Computed values

Within r2SCAN meta-GGA, hexagonal barium indium silicide (Ba$_5$In$_5$Si) in P-6m2 is found to have a formation energy from the elements of -0.51 eV per atom.

Within r2SCAN meta-GGA, TaNi2B2 in I4/mmm is found to have an interband ε$_2$ at 3 eV of 10 and an interband ε$_2$ at 5 eV of 11.